Computed values

GaCsTe2 (C2)
functional: PBEsol
bulk modulus K: 10 GPa